{"formula": "MgAl2O4 (magnesium aluminate)", "sg": "Fd-3m, cubic", "case": "spinel lattice, [11-2] shear in the (111) plane, with all other stresses relaxed", "xc": "r2SCAN meta-GGA", "strain normal to the plane (at 1.4% shear strain) [%]": 0.0, "strain normal to the plane (at 3.5% shear strain) [%]": 0.0, "strain normal to the plane (at 7% shear strain) [%]": 0.0, "strain normal to the plane (at 10.5% shear strain) [%]": 0.0, "strain normal to the plane (at 14% shear strain) [%]": -0.1, "strain normal to the plane (at 17.5% shear strain) [%]": -0.3}
{"formula": "perovskite BaTiO3/CaTiO3 (111) superlattice", "case": "1 and 1 cation planes in turn, stress-free, space group R3", "xc": "r2SCAN+rVV10", "remark": "not checked against measurements", "share of O in the valence band edge": 0.98, "share of Ti in the conduction band edge": 0.88, "share of O in the conduction band edge": 0.11}